Calculated properties

formula	space group	functional	modulus of rigidity (G) [GPa]	E-modulus [GPa]
Co3S8	R-3	DFT-r2SCAN	67	164
LiAlTiO4	Imma	DFT-r2SCAN	93	231
PbSn₃	P4̄m2	r²SCAN+rVV10	20	51
Ru₅CuAl₆	Immm	DFT-r2SCAN	115	290
CoSc7Cl12	R-3	r²SCAN+rVV10	22	53
Sc₄GeS₃	Cmmm	DFT-r2SCAN	65	159
RuP4	C2221	DFT-r2SCAN	118	283
Fe3CoGa	R-3m	DFT-r2SCAN	75	195